Calculated properties

the iron cobalt boride FeCoB (Ima2, orthorhombic) (-1.5% (001) biaxial strain) was studied in DFT-PBEsol, where its lattice constant a equals 4.086 Å, its lattice constant b equals 4.901 Å, its lattice constant c equals 5.034 Å, its density equals 8.276 g/cm³, its mean distance to the nearest neighbour equals 2.091 Å and its shortest distance from B to its first shell of neighbours equals 2.043 Å.
Zr6NiTe2 (P-62m) (+3.6% biaxial strain in the (0001) plane) was studied in DFT-PBEsol, where its lattice constant a equals 7.920 Å, its lattice constant c equals 3.546 Å, its density equals 7.423 g/cm³, its mean distance to the nearest neighbour equals 2.817 Å, its shortest distance from Zr to its first shell of neighbours equals 2.601 Å and its longest distance from Zr to its first shell of neighbours equals 3.322 Å.
the copper gallium oxide CuGaO2 (P4mm, tetragonal) was studied in rev-vdW-DF2, where its lattice constant a equals 3.943 Å, its lattice constant c equals 3.251 Å, its density equals 5.430 g/cm³ and its mean distance to the nearest neighbour equals 1.996 Å. Experimentally, CuGaO2 (R-3m) has a density of 6.034 g/cm³ (X-ray).
A sheet of As2Se3 (-2.4% uniaxial strain along the shortest lattice vector) was studied in DFT (LDA), where its lattice constant a equals 3.600 Å, its lattice constant b equals 9.350 Å, its mean distance to the nearest neighbour equals 2.493 Å, its height between the outermost atoms equals 5.671 Å, its shortest distance from Se to its first shell of neighbours equals 2.421 Å and its longest distance from Se to its first shell of neighbours equals 2.979 Å.
Within PBE+D3(BJ), the vanadium tin telluride VSnTe4 (P3m1, trigonal) (spin polarization neglected) is found to have a lattice constant a of 3.798 Å, a lattice constant c of 13.01 Å, a density of 6.947 g/cm³ and a mean distance to the nearest neighbour of 2.827 Å.
Within PBE+D3(BJ), the lead zinc telluride PbZnTe2 (P-6m2, hexagonal) is found to have a lattice constant a of 4.318 Å, a lattice constant c of 17.88 Å, a density of 6.071 g/cm³, a mean distance to the nearest neighbour of 2.782 Å, a shortest distance from Te to its first shell of neighbours of 2.557 Å and a longest distance from Te to its first shell of neighbours of 3.006 Å.
Within PBE+D3(BJ), HfSnPtSe6 (P3m1) (+1% uniaxial strain along [1-100]) is found to have a lattice constant a of 3.791 Å, a lattice constant c of 17.03 Å, a density of 7.613 g/cm³, a mean distance to the nearest neighbour of 2.638 Å, a shortest distance from Se to its first shell of neighbours of 2.524 Å and a longest distance from Se to its first shell of neighbours of 2.725 Å.
Y3Sc2InN6 (Cm) was studied in DFT-PBEsol, where its lattice constant a equals 17.13 Å, its lattice constant b equals 3.333 Å, its lattice constant c equals 5.782 Å, its density equals 5.917 g/cm³, its mean distance to the nearest neighbour equals 2.301 Å and its β of the conventional cell equals 109.2 °.
Within DFT-PBEsol, bcc Mo is found to have a lattice constant a of 3.131 Å, a density of 10.38 g/cm³, a mean distance to the nearest neighbour of 2.711 Å and a shortest distance from Mo to another atom of 2.711 Å. In the lab, it shows a = 3.15 Å (bcc, 298 K) and a density of 10 g/cm³ (rounded to integer).
the rubidium scandium titanium oxide RbScTi2O6 (I-42m, tetragonal) (at a pressure of 2.5 GPa) was studied in DFT (r2SCAN), where its lattice constant a equals 5.351 Å, its lattice constant c equals 7.837 Å, its density equals 4.768 g/cm³, its mean distance to the nearest neighbour equals 2.059 Å, its shortest distance from O to its first shell of neighbours equals 1.959 Å and its longest distance from O to its first shell of neighbours equals 2.151 Å.
the hafnium zirconium oxide Hf2ZrO6 (P-3m1, trigonal) was studied in DFT (r2SCAN), where its lattice constant a equals 3.573 Å, its lattice constant c equals 8.752 Å, its density equals 9.339 g/cm³, its mean distance to the nearest neighbour equals 2.178 Å, its shortest distance from Zr to its first shell of neighbours equals 2.195 Å and its longest distance from Zr to its first shell of neighbours equals 2.214 Å.
NaSb3O9 (P6/mmm) (+1% biaxial strain in the (0001) plane) was studied in DFT-PBE, where its lattice constant a equals 7.581 Å, its lattice constant c equals 3.963 Å, its density equals 4.482 g/cm³, its mean distance to the nearest neighbour equals 2.042 Å, its shortest distance from Na to its first shell of neighbours equals 2.628 Å and its longest distance from Na to its first shell of neighbours equals 2.628 Å.
Zn4Ta2O9 (P-3c1) (-1% biaxial strain in the (0001) plane) was studied in DFT (r2SCAN), where its lattice constant a equals 5.132 Å, its lattice constant c equals 14.29 Å, its density equals 7.819 g/cm³, its mean distance to the nearest neighbour equals 1.947 Å, its shortest distance from O to its first shell of neighbours equals 1.893 Å and its longest distance from O to its first shell of neighbours equals 2.293 Å.
Within PBE+U, SrEu2As4 (Fdd2) is found to have a lattice constant a of 14.80 Å, a lattice constant b of 17.92 Å and a lattice constant c of 6.010 Å.
Within PBE+U, CaV2F8 (I4/mmm) is found to have a lattice constant a of 4.975 Å and a lattice constant c of 11.00 Å.
Within DFT-PBE, Hf3TiW8 intermetallic (R3m, rhombohedral) is found to have a lattice constant a of 5.362 Å, a lattice constant c of 26.28 Å, a density of 15.64 g/cm³, a mean distance to the nearest neighbour of 2.827 Å, a shortest distance from W to its first shell of neighbours of 2.670 Å and a longest distance from W to its first shell of neighbours of 2.692 Å.
the magnesium mercury selenide MgHgSe2 (R3m, rhombohedral) (+0.8% (0001) biaxial strain) was studied in DFT-PBE, where its lattice constant a equals 4.387 Å, its lattice constant c equals 20.92 Å, its density equals 5.470 g/cm³, its mean distance to the nearest neighbour equals 2.637 Å, its shortest distance from Se to its first shell of neighbours equals 2.608 Å and its longest distance from Se to its first shell of neighbours equals 2.714 Å.
Within PBE+D3(BJ), WMoS3Se (P3m1) (+3% uniaxial strain along [1-100]) is found to have a lattice constant a of 3.249 Å, a lattice constant c of 24.44 Å, a density of 6.885 g/cm³, a mean distance to the nearest neighbour of 2.426 Å, a shortest distance from W to its first shell of neighbours of 2.406 Å and a longest distance from W to its first shell of neighbours of 2.548 Å.
Ge3SiO8 (C2, monoclinic) was studied in DFT (r2SCAN), where its lattice constant a equals 7.046 Å, its lattice constant b equals 7.041 Å, its lattice constant c equals 7.024 Å, its density equals 3.564 g/cm³, its mean distance to the nearest neighbour equals 1.694 Å and its β of the conventional cell equals 90.01 °.
Within DFT-PBEsol, HfSiC2 (P6_3mc, hexagonal) is found to have a lattice constant a of 3.287 Å, a lattice constant c of 11.14 Å, a density of 7.347 g/cm³ and a mean distance to the nearest neighbour of 1.968 Å.
the tantalum tungsten selenide TaWSe4 (P-6m2, hexagonal) was studied in PBE+D3(BJ), where its lattice constant a equals 3.353 Å, its lattice constant c equals 12.69 Å, its density equals 9.145 g/cm³, its mean distance to the nearest neighbour equals 2.565 Å, its shortest distance from Se to its first shell of neighbours equals 2.549 Å and its longest distance from Se to its first shell of neighbours equals 2.581 Å. As measured, W0.50Ta0.50Se2 (alloy, CdCl2 type, R-3m) has a density of 8.999 g/cm³ (powder, X-ray density).
ZrVAl6 (P4/mmm) was studied in DFT-PBEsol, where its lattice constant a equals 4.023 Å, its lattice constant c equals 7.823 Å, its density equals 3.988 g/cm³, its mean distance to the nearest neighbour equals 2.751 Å, its shortest distance from Zr to its first shell of neighbours equals 2.845 Å and its longest distance from Zr to its first shell of neighbours equals 2.895 Å.
Si6GeC5 (P31m, trigonal) (+1.5% uniaxial deformation along [11-20]) was studied in DFT (r2SCAN), where its lattice constant a equals 5.565 Å, its lattice constant c equals 5.271 Å, its density equals 3.507 g/cm³, its mean distance to the nearest neighbour equals 1.941 Å, its shortest distance from Si to its first shell of neighbours equals 1.879 Å and its longest distance from Si to its first shell of neighbours equals 1.999 Å.
Within DFT-PBEsol, the tin silicide Sn3Si5 (Cmm2, orthorhombic) (+2% uniaxial deformation along [100]) is found to have a lattice constant a of 8.349 Å, a lattice constant b of 8.267 Å, a lattice constant c of 5.827 Å, a density of 4.101 g/cm³, a mean distance to the nearest neighbour of 2.477 Å and a shortest distance from Si to its first shell of neighbours of 2.407 Å.